DFT results

SnCd₃₀Se₂₂S₁₀(111) slab in Cm, monoclinic
functional: r²SCAN+rVV10
remark: may be polar
surface formation energy: 0.5 J/m2

ordered Mg₀.₂₅Zn₀.₇₅Te in P-43m, cubic
functional: r²SCAN
rigidity modulus: 21 GPa
E-modulus: 54 GPa

Ga₃Te₂S in Cmcm, orthorhombic
functional: HSE06
theoretical band gap: 1.4 eV

MgSrB₂O₅ in C2/c, monoclinic
functional: HSE06
theoretical band gap: 7.0 eV

Ni3Ga3Ge in R-3m
functional: r²SCAN
heat of formation: -0.3 eV atom⁻¹

Cu2Sb-type MnAlGe in P4/nmm, (001) surface, slab: large
functional: r²SCAN
energy of carbon adsorption with the regularized-restored SCAN (r²SCAN) functional: 3.08 eV
energy of oxygen adsorption with the regularized-restored SCAN (r²SCAN) functional: -0.01 eV
r2SCAN adsorption energy of C relative to that of O: 3.09 eV

W₂V₂Bi₄O₁₇ in P1, triclinic
functional: r²SCAN+U
relative mass loss Δm/m0 for the first O₂ release step: 1.3 %

InZr₃N(011) slab in Cmcm, orthorhombic
functional: r²SCAN
work function Φ: 3.6 eV